Simulation summary

| formula | system | method | remark | result |
|---|---|---|---|---|
| TiN(111) with a mixed O/OH termination (O:OH = 2:1) filling all sites of the next N layer | surface Ti atom (bonded to 3 O, and to 2 F and N of the adsorbate; 0.9 Å above the adsorbate-free surface's top heavy atom) beside reacted NF3 (split into F2N (on Ti) and F (on Ti)), coverage 1.08 per nm² | RPBE ΔSCF on r2SCAN+rVV10 geometries | its lab check passed, but had no case like this; an idealized termination; other products may be lower | Ti 2p3/2 core-level shift with respect to the substrate line 1.30 eV |
| pristine C54 TiSi2(001) | surface Ti atom (bonded to 8 Si, and to 5 C of the adsorbate; 0.5 Å above the adsorbate-free surface's top heavy atom) beside reacted Pt(MeCp)Me3 (split into C3H9Pt (on Si and Ti) and C6H7 (on Ti)), coverage 0.64 per nm² | r2SCAN ΔSCF on r2SCAN+rVV10 geometries | its lab check passed, but had no case like this; the thin slab distorts; the surface is metastable, as it has a lower form; other products may be lower | Ti 2p3/2 core-level shift with respect to the substrate line 0.90 eV; initial-state contribution to the Ti 2p3/2 core-level shift relative to the substrate peak 1.27 eV; Ti 2p3/2 final-state shift vs. the substrate line -0.37 eV |